Simulation summary

Compound & Space group & System & Functional & Remark & Result \\
\hline
Ge(100)-(2×1) bearing one H and one SH per dimer, with the SH groups lined up along one side of the row & - & etch step (*Ge)2(*GeH)Ge(SH) + H2O(g) + H2O(g) → (*Ge)2Ge(OH)(SH) + *GeH2 + H2O(g) (H2O breaking the Ge-Ge dimer bond, with a second H2O as the proton's relay), site atom Ge initially bonded to S (2.26 Å) and three Ge (2.45, 2.46, 2.50 Å), 1.28 nm² supercell & transition-state theory on rev-vdW-DF2//r2SCAN+rVV10 & r2SCAN+rVV10 missed its lab check on barriers; this method's largest rise lies between other states & log10 k (k in s⁻¹) at 25 °C, starting from the adsorbed state -8.1; log10 k (k in s⁻¹) at 250 °C, starting from the adsorbed state 0.4; log10 k (k in s⁻¹) at 600 °C, starting from the adsorbed state 4.9 \\
reaction Ir(EtCp)(chd)* → Ir(chd)* + (EtCp)* on Ir(211) precovered with 7.7 O per nm² & - & 1.82 nm² cell, chd: 1,3-cyclohexadiene & rev-vdW-DF2 & this method missed its lab check on clean surfaces' barriers; the barrier may be too high, as the path starts above the reactants' lowest state & energy of the activated complex relative to the reactant in the gas phase -1.59 eV; transition-state energy relative to that on the clean surface, both referenced to the gas phase 3.27 eV \\
amorphous GaZnO_x (Ga/Zn = 1/5) & - & O atom (bonded to 2 Ga and 2 Zn at 1.85 to 2.35 Å), quenched, defect-free, sample ID 4 & r2SCAN meta-GGA & such values missed their lab check; a learned potential made the glass; the sign means little, as η is near 1 & ¹⁷O quadrupolar coupling constant C_Q -4.05 MHz; electric field gradient asymmetry parameter 0.98 \\
formation of NiH(PH2)(CO)3 from Ni(CO)3 and PH3 by gas-phase oxidative addition & - & - & ωB97M-V//ωB97X-D3(BJ) & - & Eckart transmission coefficient for the highest-energy transition state at 100 °C 1.2; Eckart transmission coefficient for the highest-energy transition state at 200 °C 1.1; Eckart transmission coefficient for the highest-energy transition state at 300 °C 1.1; Eckart transmission coefficient for the highest-energy transition state at 400 °C 1.1 \\
originally bare (1-102) face of alpha-Al2O3 with 8.2 oxygen atoms removed per square nanometer and 2 F put in place of each & - & surface area of 1.22 nm² per cell & HSE06//r2SCAN+rVV10 & a rebuilt layer, which a real surface needn't reach & highest occupied energy level in the top half of the slab with respect to vacuum -10.08 eV; conduction band minimum of the slab's upper half relative to vacuum -2.55 eV \\
a bilayer of GaSe-type GaInTe2 (Te-Ga-In-Te from the bottom) in AbbA BaaB stacking & - & sites lettered from the bottom, anions in capitals & optB86b-vdW & not checked against measurements & VB edge position relative to E_vac on the upper side -5.253 eV; CB edge position vs. top vacuum level -4.444 eV \\
monoclinic hafnium(IV) oxide & - & interstitial W, net magnetization 0 μB (q = 0), 1 μB (q = -1) & DD-r2SCAN & the spin is unsure; a lower electronic state was found; such values missed their lab check & vertical photoionisation energy for electron release from charge state -1 2.11 eV \\
clean β-Si3N4(0001) slab & - & Ta atom (in C10H29N5Ta; bonded to 5 N, and to N of the surface) of reacted Ta(NMe2)5 (split into C8H23N4Ta (on N and Si), H (on N) and C2H6N (on Si)), coverage 0.67 × 10¹⁴ cm⁻² & HSE06 ΔSCF on r2SCAN+rVV10 geometries & its lab check passed, but had no case like this; the surface is metastable, as it has a lower form; its calibration, in a metal, may not carry over; other products may be lower; less sure for a transition metal in a compound & BE(Ta 4f7/2) relative to E_vac of the surface prior to adsorption (single-line experimental calibration) 31.39 eV \\
amorphous Ga-Zn oxide (Ga:Zn = 5:1) & - & Ga atom (bonded to 5 O; to 4 O without the defect; 2.71 Å from the defect) at interstitial H (charge -1; as a hydroxyl; nearest metals Zn at 2.3 Å, Ga at 2.3 Å, Ga at 2.4 Å, Ga at 2.7 Å and Ga at 3.0 Å) & r2SCAN meta-GGA & such values missed their lab check; a learned potential made the glass; metals trap two of the electrons; includes a lasting rearrangement of the glass & ⁷¹Ga NMR quadrupolar coupling parameter C_Q -21.5 MHz; electric field gradient asymmetry parameter 0.48 \\
reaction MoH2Cp2* → MoHCp2* + H* on Mo(321) precovered with 10.8 O per nm² & - & in-plane cell area 1.67 nm² & harmonic transition-state theory on rev-vdW-DF2 & this method missed its lab check on clean surfaces' barriers; an adsorbate's ring lies on the surface, and has nearly left its metal; an adsorbed state may be short-lived; it may split as it lands; no saddle, as the path falls straight to the products; may be too fast, as any rise to the separated fragments isn't counted & 200 °C forward rate constant, log10(k/s⁻¹) 12.9; 300 °C forward rate constant, log10(k/s⁻¹) 12.9; 400 °C forward rate constant, log10(k/s⁻¹) 12.9 \\
the reaction Ni(CH2CHCH2)(Cp)* → Ni(CH2CHCH2)* + (Cp)* on Si-terminated NiSi2(111) precovered with 5.2 I per nm² & - & 1.15 nm² cell & harmonic transition-state theory on r2SCAN+rVV10//rev-vdW-DF2 & the same calculation in rev-vdW-DF2 missed its lab check on clean surfaces' barriers; DFT didn't follow the whole path; may be too fast, as any rise to the separated fragments isn't counted & 200 °C forward rate constant, log10(k/s⁻¹) 3.4; 300 °C forward rate constant, log10(k/s⁻¹) 5.0; 400 °C forward rate constant, log10(k/s⁻¹) 6.2 \\
In3AlAs4 & P-43m & vanadium atom occupying an Al lattice site, ordered alloy & r2SCAN+rVV10 with HSE06 band edges & a charge may not be stable; this method missed its lab check & most positive stable charge 1 e; lowest thermodynamically stable charge state 0.00 e \\